crystal, case, functional, remark, "lowest of the three principal elastic dipole components, charge +2, Fermi level pinned to the VBM (positive = lattice dilation) [eV]", "intermediate principal value of the elastic dipole tensor (positive = expansive) for charge state +2, Fermi level at the VBM [eV]", "P_max(q = +2, E_F = E_VBM), largest eigenvalue of the elastic dipole tensor (positive = expansion) [eV]"
zinc-blende ZnS, "sulfur divacancy (VS–VS), most stable configuration of each charge state", HSE06, not checked against measurements, -1.4, 3.7, 6.1